Calculated properties

[DFT-r2SCAN] cubic CuZr2S4 [Fd-3m, cubic]: mean Bader basin volume (Cu) = 13.9 Å³, mean Bader basin volume (Zr) = 12.9 Å³, mean Bader basin volume (S) = 25.3 Å³
[DFT-r2SCAN] Cu3InS4 [Pmn21]: mean Bader basin volume (Cu) = 13.2 Å³, mean Bader basin volume (In) = 18.3 Å³, mean Bader basin volume (S) = 23.8 Å³
[DFT-r2SCAN] cubic ZrPd3 [Pm-3m, cubic]: mean Bader basin volume (Zr) = 12.5 Å³, mean Bader basin volume (Pd) = 17.1 Å³
[r2SCAN+rVV10] rhombohedral Na2TlBiI6 [R3, rhombohedral]: mean Bader basin volume (Na) = 10.2 Å³, mean Bader basin volume (Tl) = 33.2 Å³, mean Bader basin volume (Bi) = 24.8 Å³, mean Bader basin volume (I) = 53.6 Å³
[DFT-r2SCAN] hexagonal HfBeB [P-6m2, hexagonal]: mean Bader basin volume (Hf) = 12.8 Å³, mean Bader basin volume (Be) = 3.2 Å³, mean Bader basin volume (B) = 17.7 Å³
[r2SCAN+rVV10] rhombohedral Na3Tl3MgI8 [R-3m, rhombohedral]: mean Bader basin volume (Na) = 10.2 Å³, mean Bader basin volume (Tl) = 33.7 Å³, mean Bader basin volume (Mg) = 6.8 Å³, mean Bader basin volume (I) = 52.1 Å³
[DFT-r2SCAN] orthorhombic Ca4Cu3In [Pmm2, orthorhombic]: mean Bader basin volume (Ca) = 16.6 Å³, mean Bader basin volume (Cu) = 32.3 Å³, mean Bader basin volume (In) = 40.8 Å³
[DFT-r2SCAN] rhombohedral AgAsS2O8 [R-3, rhombohedral]: mean Bader basin volume (Ag) = 19.3 Å³, mean Bader basin volume (As) = 11.3 Å³, mean Bader basin volume (S) = 3.5 Å³, mean Bader basin volume (O) = 13.6 Å³